Q: What does r²SCAN-D4//ωB97X-D3(BJ) give for the gas-phase reaction WCl5 + Si(OH)(NH2)3 → W(OSi(NH2)3)Cl4 + HCl (second reactant: a molecular model of a silanol on nitride; surface modeled: silicon nitride) (remark: not checked against measurements; strong spin-orbit coupling is left out)?
A: The activation enthalpy at 298 K (from separated reactants, doublet path) is -35.5 kJ/mol.